Calculated properties

[LAK on r2SCAN geometries] amorphous ternary oxide containing indium and gallium in a mole ratio of 1 to 2, In atom (bonded to 6 O at 2.14 to 2.42 Å), quenched sample no. 8, free of defects (remark: such values missed their lab check, which had only other elements; a learned potential made the glass; the sign means little, as η is near 1): nuclear quadrupole interaction constant C_Q(¹¹⁵In) = -168 MHz
[ωB97M-V/SMD//B3LYP-D4] attack of H₂O₂ on the oxidized titanium nitride surface model Ti(OH)₃-NH₂ in water that cleaves Ti–N and leaves O–O intact, 3 extra explicit H2O, [etchant] = 1 M, incoming ligand coordinates to the metal first (remark: this method missed its lab check; no saddle was found, so a constrained structure stands in for it; includes the metal's uptake of water; the metal may hold too few waters): TS1 electronic energy relative to the free reactants (Ti-O bond forms) = -59.5 kJ mol⁻¹
[hybrid DFT (HSE06)] wurtzite AlN (space group P63mc), Li on Al's site next to a vacancy of N, charge -2, spin 1/2, about Cs symmetry, nucleus: N with 4 Al at 1.88 to 1.92 Å, 1.92 Å from the atom with the most spin, mean of 2 alike: p-orbital spin population in the atom's PAW sphere = 0.015 electrons
[r2SCAN-D4//ωB97X-D3(BJ)] gas-phase dissociative electron attachment e⁻ + SeCl(OSiMe3) → SeCl + OSiMe3⁻ (remark: not checked against measurements): thermochemical onset at 0 K = -0.07 eV
[binary-encounter-Bethe (BEB) theory on G0W0 levels//ωB97X-D3(BJ)] gaseous Ru(dmae)2, name: bis(2-dimethylaminoethoxo)ruthenium (remark: not checked against measurements; a ground state's spin is unsure): total electron-impact ionization cross section at 8 eV = 0.735 Å², total electron-impact ionization cross section at 10 eV = 2.29 Å², total electron-impact ionization cross section at 12 eV = 4.44 Å², total electron-impact ionization cross section at 15 eV = 8.63 Å², total electron-impact ionization cross section at 20 eV = 17.1 Å², total electron-impact ionization cross section at 30 eV = 29.3 Å²
[hybrid DFT (HSE06)] In3AlAs4 (space group P-43m), Ag on Al's site, an ordered alloy, with the pure elements as reservoirs (remark: not checked against measurements): midgap formation energy = 2.98 eV, equilibrium charge state for a mid-gap Fermi level = -2 e, E_f(q = -1, E_F = E_VBM) = 3.52 eV, E_f(q = -2, E_F = E_VBM) = 4.02 eV
[r2SCAN-D4/SMD//B3LYP-D4 with 12 explicit outer waters] aqueous-phase ligand exchange [Bi(C₆H₄O₂)(H₂O)₃]⁺ + C₆H₄O₂²⁻ → [Bi(C₆H₄O₂)₂(H₂O)]⁻ + 2 H₂O, ligand, in any protonation state: catecholate (remark: the same calculation in ωB97M-V/SMD missed its lab check; the method's mean absolute error on like measurements is 2.9 log units): log10 of the stability constant at 25 °C = 13.1
[ωB97M-V/C-PCM//B3LYP-D4] combined attack of HF and H₃O⁺ on a SiH₂(OH)-GeH₃ cluster representing SiGe with Si–Ge bond rupture in aqueous medium, microsolvated by 3 additional H2O, c(preassociated etchant) = 1 mol/L, associative path (remark: this method missed its lab check; ωB97M-V's barriers for Ge and SiGe are far above those from measured etch rates): Gibbs free energy of activation ΔG‡ at 25 °C for the greatest climb from the reactants or any previously reached minimum = 103.8 kJ mol⁻¹, log10(k_Eyring/s⁻¹) per bond at 25 °C with 1 mol/L pre-associated etchant = -5.4
[PBE0-D3(BJ) on r2SCAN+rVV10 geometries] amorphous phase of GeS₂, reaction S-S + HCl → S-Cl + H-S of one molecule with one S-S bond, typical single bond, r = 2.06 Å, attacked S (1 S, 1 Ge), leaving S (1 S, 1 Ge, 94° to the bond) (remark: a learned potential made the glass): calculated gamma-point energy gap of the simulation cell before exposure to the molecule = 2.73 eV, calculated band gap E_g of the simulation cell (Γ point, pre-reactive complex) = 2.73 eV, calculated band gap E_g at Γ for the transition structure = 2.75 eV, calculated zone-center band gap of the reacted supercell = 2.71 eV
[rev-vdW-DF2] CHCHCCHCCHCH adsorbed on Al/Cu-terminated η2-CuAl (001) (b < c < a axis convention): nearest-neighbour C_ads–Al_surf distance = 2.00 Å, nearest-neighbour C_ads–Cu_surf distance = 2.12 Å, longest carbon-carbon bond length in the adsorbate = 1.47 Å
[DFT (PBEsol)] single adsorbed tungsten atom on (111)-oriented platinum strained 3% in biaxial tension: d_min(adatom–Pt) at the saddle point of the lowest-energy hopping path = 2.30 Å, transition-state height above the clean surface's topmost atom, for the lowest-barrier hop = 1.44 Å, Bader charge at the transition state of the lowest-barrier hop = 1.05 e, magnitude of the Hirshfeld atomic spin population N↑ − N↓ of the adatom at the easiest hop's saddle point = 0.00 μB
[transition-state theory on PBEsol with r2SCAN+rVV10's prefactor] one Sn adatom at the A step of Ir(111), the step with a square microfacet (remark: the same calculation in r2SCAN+rVV10 missed its lab check on barriers; only a scale, as the barrier is under 3 kT): terrace hopping rate per path at 400 °C = 1.2e+11 s⁻¹
[RPBE//rev-vdW-DF2] dissociation of adsorbed H₂O₂ into adsorbed OOH and H on Mo(110) at an EtCp precoverage of 2.3 nm⁻², surface cell area 1.75 nm² (remark: only an estimate, as no saddle converged; the clean surface's cell may differ in width; the clean surface's value is doubtful): ΔE_a,app (covered − clean), with gas-phase reference states = 0.67 eV
[DFT (r2SCAN)] C segregant at the coincidence interface between Ir(111) and β-Si₃N₄(0001), lowest-energy interstitial position, area per solute 1.60 nm², commensurate at 25:3 surface cells, twist angle of 30°, in-plane strains of 3.2% and 3.2% in Si₃N₄ (remark: not checked against measurements; an idealized interface, with no sites tried inside the Si3N4; may include a gain of the host's own): ΔE_seg from a bulk Ir interstitial site (negative = attractive) = -3.09 eV
[hybrid DFT (HSE06)] Si on Ru's site in a stack of amorphous Al2O3 between Ru(0001) electrodes, in the electrode's outer plane at interface 1, at a site bonded to 1 O + 9 Ru, 10.5×10¹³ per cm² (remark: one site in one model; run without spin; a hybrid's energy for a metal is a doubtful reference; not checked against measurements): formation energy E_f with E_F set by the electrode (Si and hcp Ru references) = -2.02 eV
[HSE06 on r2SCAN geometries] silicon carbide (space group P6₃mc), O on C's site at the Si core of the basal 90° Shockley partial, 4H polytype, Burgers vector 1/3⟨1-100⟩, line along ⟨11-20⟩, glide plane (0001), core structure: glide set, with the single-period reconstruction, one defect per 12.3 Å of line (remark: the same calculation in r2SCAN missed its lab check in Si; the clean core has a lower form, which was corrected for): dislocation binding energy with the Fermi level at the middle of the band gap, positive if attractive, defect charge +2 in the bulk and +1 at the dislocation core = 1.01 eV, E_b to the dislocation (q = +2, E_b > 0 attractive) = 0.68 eV, E_b to the dislocation (q = +1, E_b > 0 attractive) = 1.56 eV, E_b to the dislocation (q = 0, E_b > 0 attractive) = 2.20 eV
[DD-RSH-CAM] galena (lead sulfide), K atom occupying a Pb lattice site (K_Pb): d_NN(K–S) at q = -1 = 3.07 Å, off-centre displacement of the K atom at charge -1 = 0.00 Å
[r2SCAN+rVV10] bulk crystalline CdF₂ (space group Fm-3m), etch reaction CdF2(s) + HCOOH(g) → CdF(HCOO)(g) + HF(g): total reaction energy per atom removed = 2.95 eV
[DFT (r2SCAN)] substitutional Ti on the Si sublattice at the Σ5 (210)/[001] STGB in fluorite NiSi₂, solute coverage of one atom per 1.30 nm² (remark: not checked against measurements; the solute relaxes over 1 Å off that site): impurity segregation energy at the most favourable site with respect to a substitutional lattice site in bulk NiSi₂ (negative = exothermic) = -0.72 eV
[hybrid DFT (HSE06)] a Ga vacancy near the interface of Si3N4 on the polar faces of Al0.25Ga0.75N, 3.9 Å into the Al0.25Ga0.75N from interface 2, the N face, (000-1), of Al0.25Ga0.75N against Si3N4, at a site bonded to 4 N (remark: one site in one model): net spin magnetic moment in charge state +1 = 4 μB, minimum nitrogen–nitrogen separation across the vacancy in the +1 charge state = 3.55 Å, maximum on-site spin moment from Hirshfeld partitioning, on N, charge state +1 = 0.75 μB
[DD-r2SCAN] α-quartz silica (space group P3₂21), C–F complex (C_Si–F_O), total spin moment of 0 μB in the +1 charge state and 1 μB in the 0 charge state, with a metastable structure in the +1 charge state (remark: it has rearranged away from the named sites): mass-weighted lattice relaxation ΔQ between the +1 and 0 charge states = 2.38 amu^½ Å, largest atom displacement on changing charge state, +1/0 = 0.26 Å
[RPBE ΔSCF on r2SCAN+rVV10 geometries] bare Rh(111) surface, surface Rh atom (bonded to 9 Rh, and to C and Ru of the adsorbate; 0.3 Å above the adsorbate-free surface's top heavy atom) beside intact adsorbed RuCp2, surface coverage 1.01 nm⁻² (remark: its lab check passed, but had no case like this; partly dissociated, with a bond stretched by over 18%; at best metastable, as a reacted form is lower): binding energy of the Rh 3d5/2 photoemission line (zero at the Fermi level, calibrated using one measured line) = 306.98 eV, Rh 3d5/2 binding energy shift relative to the substrate peak = -0.24 eV
[HSE06 on r2SCAN geometries] amorphous Ga-Zn oxide (Ga:Zn = 1:1), Ga atom (bonded to 5 O; to 4 O without the defect; 2.44 Å from the defect) at interstitial H (charge +1; as a hydroxyl; nearest metals Ga at 2.4 Å, Zn at 2.7 Å, Ga at 2.8 Å, Zn at 2.8 Å and Ga at 3.4 Å) (remark: such values missed their lab check; a learned potential made the glass): nuclear quadrupole coupling constant C_Q of ⁷¹Ga = 20.0 MHz
[LAK on r2SCAN geometries] cubic BN (F-43m) containing 1.3×10²¹ cm⁻³ substitutional Si on N sites (1.56% site fraction), periodically repeated neutral impurity with 3m point symmetry, at the pure host's r2SCAN lattice constants, SOC not included (remark: not checked against measurements; another form is close in energy, and other methods may prefer it): doping-induced valence band edge shift (aligned at the host cores) = -0.180 eV, VBM spectral weight = 82 %, silicon character of the valence band edge = 1.2 %, VBM spin splitting (minority − majority) = 0.027 eV, ΔE_C on doping (host-core aligned) = -0.014 eV, fraction of spectral weight preserved at the conduction band edge = 98 %